Calculated properties

Compound; Symmetry; System; Functional; Remark; Result
orthorhombic LaYNi₂Ge₄(110); Amm2; thickness t = 7.4 Å; DFT-PBEsol; -; work function φ 3.87 eV
Cs2PbZn2S4; C2/m; (010) surface, 4.0 Å film; DFT-r2SCAN; -; ionization energy 4.58 eV
trirutile-type nickel tantalate; -; Au replacing Ta, 1 out of 8; DFT-r2SCAN; -; "net magnetic moment of the simulation cell (spin only) 8 μ_B; maximum local spin moment 1.686 μ_B"
W2MoReS8; Imm2; neutral Mo interstitial, 24-atom cell; BEEF-vdW; doubtful: the cells may differ in a second way, such as a distortion that only some of them made, so their differences needn't come from the stated change; density of states N(E) averaged over approximately E_F ± 0.4 eV 0.325 states/eV per atom
ThCd2; P6/mmm; -; M06-SX; -; density of states N(E) averaged over approximately E_F ± 0.4 eV 0.548 states/eV per atom
tetragonal Au₂AgIn(100); I4̄m2; thickness t = 8.2 Å; HSEsol+SOC; doubtful: it includes the strain energy of another functional's geometry; surface energy σ 1.15 J/m2
orthorhombic TaNb₂Mo₃; Cmm2; -; DFT-PBEsol; without LO-TO splitting; maximum zone-center phonon frequency (no LO-TO splitting) 249 cm-1
triclinic Li₂Sn₂Se₃; P1̄; Pb replacing Sn, 1 out of 10; optB88-vdW; doubtful: it includes the strain energy of another functional's geometry; substitutional energy -0.12 eV
orthorhombic CaCu₂O₃; Pmmn; Sc replacing Ca, 1 out of 8; DFT (LDA); -; density of states N(E) averaged over approximately E_F ± 0.4 eV 0.299 states/eV per atom
Co5B2Si; Fmmm; Ir substituting for Co (3-fold site), 1 in 20; DFT-HSE06; doubtful: the cell isn't fully relaxed; substitutional energy -0.69 eV
hexagonal tantalum diselenide (TaSe₂); P6̄m2; Pt replacing Ta (site 1 of 3), 1 out of 16; r2SCAN+D3(BJ); doubtful: the cells may differ in a second way, such as a distortion that only some of them made, so their differences needn't come from the stated change; density of states N(E) averaged over approximately E_F ± 0.4 eV 0.477 states/eV per atom
monoclinic Ca₂Ga₃Al(010); Cm; thickness t = 6.7 Å; DFT (LDA); -; work function φ 3.87 eV
tetragonal Pd₂AgZn; P4/mmm; -; DFT-r2SCAN; -; "cell length a 2.949 Å; cell length c 6.891 Å"
monoclinic SnSi₇C₂Ge₆; Cm; P replacing C (4-fold site), 1 out of 6; optB86b-vdW; -; theoretical HOMO-LUMO gap 0.000 eV
ScTa2Al4; I4/mmm; W substituting for Sc, 1 in 4; r2SCAN-L; doubtful: it includes the strain energy of another functional's geometry; substitutional energy 2.66 eV
cubic WMo₃; Pm3̄n; neutral interstitial H atom, 32-atom host supercell; r2SCAN+SOC; -; density of states N(E) averaged over approximately E_F ± 0.4 eV 0.551 states/eV per atom